Simulation summary

Compound  Space group  System  Functional  Remark  Result
Cs2SnBr4I2  #139  (100) slab, film thickness 7.9 Å  HISS  -  electron affinity 4.70 eV
Cs2NbCl4I2  #139  (100) slab, film thickness 15.4 Å  optB88-vdW  -  density of states within about 0.2 eV of the Fermi level 1.277 states/eV per atom
L12 Fe3Ga  #221  Ag incorporated on the Ga sublattice, 1 out of 8  HSE06  -  substitution energy 1.37 eV
Zr2Al2Si2C5  R-3m  -  PET-OMat-S (machine-learned potential)  -  elastic constant C44 142.6 GPa; Poisson's ratio (Hill average) 0.227
KH2CoPO5  Pmn21  neutral P-on-Co antisite, 40-atom cell  PBEsol+U  -  net spin moment of the cell 8 μB; largest spin moment on one atom 2.570 μB
Cs2MoOF5  I4mm  -  HSEsol  -  largest spin moment on one atom 0.528 μB
MgSc2Se  #166  -  LDA  doubtful: it includes the strain energy of another functional's geometry  formation energy -0.80 eV/atom
Ti4In  -  (010) film, ~8 Å slab cut parallel to {001} of the tetragonal parent structure, with Tl occupying the outermost In sites  WC  -  work function 3.46 eV
AlB2-type UB2  -  La incorporated on the U sublattice, 1 out of 12  r2SCAN-L  -  density of states within about 0.4 eV of the Fermi level 1.024 states/eV per atom
α-Zn3V2O8  -  Pb incorporated on the vanadium sublattice, 1 out of 4  PBEsol  doubtful: the moment doesn't fit the electron count, so bands are partly filled on this k-mesh  net spin moment of the cell 0.533 μB; largest spin moment on one atom 0.122 μB
V3Mo  #63  (001) slab, film thickness 6.4 Å  vdW-DF3-opt2  -  density of states within about 0.2 eV of the Fermi level 1.288 states/eV per atom
Y6Ru5Ag  #71  -  PBEsol  -  bulk modulus 116 GPa
CoCu2Al4  #12  (100) slab, film thickness 12.5 Å  MACE-MPA-0 (machine-learned potential)  -  surface energy 1.09 J/m2
Sr3Au2  #148  In incorporated on the Au sublattice, 1 out of 12  SOGGA  -  density of states within about 0.4 eV of the Fermi level 0.719 states/eV per atom
LuSBr  #59  -  vdW-DF-C09  -  calculated widest gap near the Fermi level 2.536 eV; calculated gap between filled and empty levels 2.536 eV
MgCdSSe  Pmc21  P substituting for S, 1 in 8  BLYP+D3(BJ)  -  net spin moment of the cell 1 μB; largest spin moment on one atom 0.537 μB